Simulation summary

NbLaCa2O6 (R3, no. 146) / DFT-PBEsol / formation energy per atom -3.12 eV/atom